| crystal | space group | functional | result |
|---|---|---|---|
| KNaCdTe2 | I-4m2 | r2SCAN+rVV10 | in-plane (ab) electron effective mass 0.21 m0; me* along c 0.16 m0 |
| SrCa3Hf4O12 | Pm | DFT (r2SCAN) | electron effective mass me* along the b direction 0.68 m0; electron m* at 3° relative to [101] 0.69 m0; electron m* at 5° relative to [10−1] 2.0 m0 |
| BeSnAsP | I212121 | DFT (r2SCAN) | electron effective mass me* along the b direction 0.24 m0; electron mass parallel to the a-axis 0.25 m0; me* along c 1.7 m0 |
| Ba3Cr2NpO9 | P-3m1 | r2SCAN+U | in-plane (ab) electron effective mass 21 m0 |
| (NH4)3Ta2(NH)3Cl7 | Cmcm | r2SCAN+rVV10 | me* along c 2.3 m0; electron effective mass me* along the b direction 3.2 m0; electron mass parallel to the a-axis 8.6 m0 |
| dysprosium niobate (DyNbO4) | C2/c | DFT (r2SCAN) | me* (6° from [001]) 1.1 m0; electron effective mass m* along a direction tilted 6° from the reciprocal axis a* 1.9 m0; electron effective mass me* along the b direction 4.5 m0 |
| LiAg2InCl6 | R3 | DFT (r2SCAN) | in-plane (ab) electron effective mass 0.47 m0; me* along c 0.49 m0 |
| C34H42Cl2N2 | P-1 | r2SCAN+rVV10 | electron m* at 14° relative to [10−1] 6.4 m0; electron m* at 17° relative to [101] 18 m0 |